PtSnTe (space group No. 29)
functional: HSE06
theoretical bandgap energy: 0.2 eV

KRa2Nb3O10 (space group P1)
functional: HSE06
theoretical bandgap energy: 3.4 eV